At the r2SCAN level, La₃MgPd₁₂ in P4/mmm shows an absorption cross section per particle volume (C_abs/V) for a small sphere immersed in water, 400 to 700 nm of 11 μm²/μm³ and an absorption cross section per particle volume (C_abs/V) for a small sphere immersed in water, 700 to 1350 nm of 6.2 μm²/μm³.

At the r2SCAN level, Pd₄AuAl in Cmmm shows an absorption cross section per particle volume (C_abs/V) for a small sphere immersed in water, 400 to 700 nm of 19 μm²/μm³ and an absorption cross section per particle volume (C_abs/V) for a small sphere immersed in water, 700 to 1350 nm of 4.8 μm²/μm³.

According to r2SCAN, NiTiS₂ in Pnma has an absorption cross section per particle volume (C_abs/V) for a small sphere immersed in water, 400 to 700 nm of 15 μm²/μm³ and an absorption cross section per particle volume (C_abs/V) for a small sphere immersed in water, 700 to 1350 nm of 5.4 μm²/μm³.

According to r2SCAN, Ca2AuSn in Amm2 has an absorption cross section per particle volume (C_abs/V) for a small sphere immersed in water, 400 to 700 nm of 21 μm²/μm³ and an absorption cross section per particle volume (C_abs/V) for a small sphere immersed in water, 700 to 1350 nm of 5.9 μm²/μm³.

According to r2SCAN+rVV10, Rb₃Ag₂Br₇ in I4/mmm has an absorption cross section per particle volume (C_abs/V) for a small sphere immersed in water, 400 to 700 nm of 9.8 μm²/μm³ and an absorption cross section per particle volume (C_abs/V) for a small sphere immersed in water, 700 to 1350 nm of 33 μm²/μm³.

At the r2SCAN level, Cu2AuAsS4 in I-42m shows an absorption cross section per particle volume (C_abs/V) for a small sphere immersed in water, 400 to 700 nm of 9.3 μm²/μm³ and an absorption cross section per particle volume (C_abs/V) for a small sphere immersed in water, 700 to 1350 nm of 6.7 μm²/μm³.

According to r2SCAN, CoNiGa₂ in P4/mmm has an absorption cross section per particle volume (C_abs/V) for a small sphere immersed in water, 400 to 700 nm of 19 μm²/μm³ and an absorption cross section per particle volume (C_abs/V) for a small sphere immersed in water, 700 to 1350 nm of 9.2 μm²/μm³.

At the r2SCAN level, AlGe in Cm shows an absorption cross section per particle volume (C_abs/V) for a small sphere immersed in water, 400 to 700 nm of 6.1 μm²/μm³ and an absorption cross section per particle volume (C_abs/V) for a small sphere immersed in water, 700 to 1350 nm of 3.6 μm²/μm³.

At the r2SCAN level, Mg2Pd8Se in Immm shows an absorption cross section per particle volume (C_abs/V) for a small sphere immersed in water, 400 to 700 nm of 19 μm²/μm³ and an absorption cross section per particle volume (C_abs/V) for a small sphere immersed in water, 700 to 1350 nm of 5.2 μm²/μm³.

At the r2SCAN level, RhPt₃Al in Cmcm shows an absorption cross section per particle volume (C_abs/V) for a small sphere immersed in water, 400 to 700 nm of 12 μm²/μm³ and an absorption cross section per particle volume (C_abs/V) for a small sphere immersed in water, 700 to 1350 nm of 3.2 μm²/μm³.

According to r2SCAN, Sc₄Zn₃Al in R3̄m has an absorption cross section per particle volume (C_abs/V) for a small sphere immersed in water, 400 to 700 nm of 16 μm²/μm³ and an absorption cross section per particle volume (C_abs/V) for a small sphere immersed in water, 700 to 1350 nm of 4.5 μm²/μm³.

According to r2SCAN, TiCr₃Ge₂C₂ in P3m1 has an absorption cross section per particle volume (C_abs/V) for a small sphere immersed in water, 400 to 700 nm of 12 μm²/μm³ and an absorption cross section per particle volume (C_abs/V) for a small sphere immersed in water, 700 to 1350 nm of 4.7 μm²/μm³.